- HfO<sub>2</sub> (No. 29), Lu<sub>Hf</sub>, charge 0, spin 1/2, about C1 symmetry, nucleus: Hf with 7 O at 2.05 to 2.20 Å, 3.17 Å from the atom with the most spin: HSE06 (remark: a lower, rearranged state exists; the defect's images may have set the spin's place; the electron may be partly the host's own; the isotropic part lacks core polarization) ¹⁷⁷Hf isotropic hyperfine parameter a<sub>iso</sub> -8.09 MHz, ¹⁷⁷Hf dipolar HFC A<sub>dip</sub> (A∥ = A<sub>iso</sub> + 2A_dip) -0.26 MHz